According to DFT (PBEsol), the band of the O-H stretch of hydrogen-bonded OH bonded to Si (one mode per cell) at the reacting site after the step O-H* + O-MoCl4* → (O)2MoCl3* + HCl (earlier: MoCl5 binds at O-H and loses Cl as HCl) on SiO2 (amorphous, surface OH: 4.1 nm⁻²) (simulation cell of 1.5 nm²) (remark: one small patch, and a learned potential made the glass; the product may have lower forms) has a mean bond length ⟨r⟩ of the stretching bonds of 0.994 Å.
According to DFT (PBEsol), the band of the antisymmetric N-H stretch of NH2 bonded to Si (4 modes per cell) on Si(100)-(2×1), with one NH2 and one H on each dimer, and every NH2 on the same side of the row (1.2 nm² cell) has a mean bond length ⟨r⟩ of the stretching bonds of 1.024 Å.